According to HSE06 ΔSCF on r²SCAN geometries, interstitial H next to interstitial H in zinc-blende ZnSe in F-43m (charge 0, atom: Se with 4 Zn at 2.44 to 2.49 Å, 2.9 Å from the defect) (remark: such values missed their lab check, which had only other elements) has a Se 3d binding energy shift with respect to the pristine bulk of -0.06 eV.
At the HSE06 on r²SCAN geometries level, a Zn atom (neighbours O at 1.88, 1.90, 1.94 and 2.20 Å; nearest metal Ga at 2.83 Å; 3.06 Å from the defect) at interstitial H (charge +1; as a hydroxyl; nearest metals Ga at 2.4 Å, Ga at 2.8 Å, Ga at 2.8 Å, Zn at 2.8 Å and Ga at 2.9 Å) in non-crystalline In–Ga–Zn oxide with [In]:[Ga]:[Zn] = 1:2:1 (remark: such values missed their lab check; a learned potential made the glass; includes a lasting rearrangement of the glass) shows a ⁶⁷Zn quadrupole coupling C_Q (eQV_zz/h) of 38.2 MHz and an asymmetry parameter η of the electric field gradient tensor of 0.67.
According to r²SCAN on PBEsol geometries, a random distribution of Ti on the Al sublattice of aluminum in Fm3̄m (defect-to-lattice-site ratio 12.0:100) has an approximate Al share of the projected DOS at the Fermi level of 35 % and an approximate Ti share of the projected DOS at the Fermi level of 65 %.
According to DFT (r2SCAN), a Zn atom (neighbours O at 1.93, 1.97, 2.03 and 2.05 Å; nearest metal Ga at 3.04 Å) in non-crystalline Ga-Zn oxide of metal composition Ga:Zn = 5:1 (defect-free, melt-quenched sample 4) (remark: not checked against measurements; a learned potential made the glass) has a Zn 1s binding energy shift in the initial-state approximation, relative to the Zn mean in the pristine film of -0.33 eV.
At the optB88-vdW on rev-vdW-DF2 geometries level, an ordered monolayer of the thiol C6H6S (R-SH → RS* + ½ H2, R = phenyl) on bare (0001) surface of θ-TaN ending in an Ta layer (Γ = 4.48 molecules nm⁻², 2/cell) (remark: not checked against measurements; the uncoated surface has a lower, rebuilt form; a ring has leant over, and binds through its carbons) shows a per-molecule reaction energy ΔE_r (from the uncoated surface and gaseous reactant, ΔE_r < 0 favorable) of -3.20 eV.
According to DFT (r2SCAN), the complex formed by aluminum on the silicon site and antisite silicon on the nitrogen sublattice in β-silicon nitride (N site surrounded by 3 Si atoms averaging 1.74 Å away, m_tot(q = 0) = 0 μB, m_tot(q = -1) = 1 μB, q = 0 not in its ground-state configuration) (remark: one charge is never the lowest (negative U); the pair isn't bound at some charges) has a configuration-coordinate difference ΔQ between the q = 0 and q = -1 equilibrium geometries of 2.36 amu^½ Å and a maximum ionic displacement between the 0 and -1 charge states of 0.27 angstrom.
At the HSE06 on r²SCAN geometries level, an Ni atom dissolved interstitially in amorphous As₂Se₃ (q = +1, midgap Fermi level, mean over the most stable site in each supercell) (remark: not checked against measurements; a learned potential made the glass; the guest binds to a flaw of the glass in some cells) shows a formation energy with μ_Ni set to the energy of an isolated Ni atom of -3.72 eV.
At the DFT-PBEsol level, Li-substituted wurtzite ZnO, 4.17% on cation sites, with 2.08% of O sites vacant to compensate (single-domain, fully relaxed Zn₄₆Li₂O₄₇ supercell, one special quasi-random structure) (remark: the same calculation in r2SCAN+rVV10 missed its lab check) shows a d33 of 12.5 pm/V, a d31 of -6.2 pm/V, a d15 of -14.1 pm/V and a d33,f of a substrate-clamped film along the c axis of 6.14 pm/V.